DFT results

- (11-20) hexagonal Cu5Si surface (space group No. 189): DFT (r2SCAN) γ_surf 1.34 J/m^2
- monoclinic Y5BS4 (space group No. 12): DFT (r2SCAN) TDDFT reflectance at 58.4 nm 3.78 %, TDDFT reflectance at 30.4 nm 1.82 %, attenuation length at a wavelength of 58.4 nm from time-dependent DFT 24.9 nm, attenuation length at a wavelength of 30.4 nm from time-dependent DFT 17.8 nm